Calculated properties

Si [Fd-3m], Te on Si's site at the intrinsic stacking fault on (111), charge 0, relative to its site in the bulk
functional: PBEsol on rescaled r2SCAN geometries (VASP)
remark: not checked against measurements
E_seg (hexagonal stacking, 0.4 Å from the fault midplane): -0.144 eV
E_seg (hexagonal stacking, 2.8 Å from the fault midplane): 0.039 eV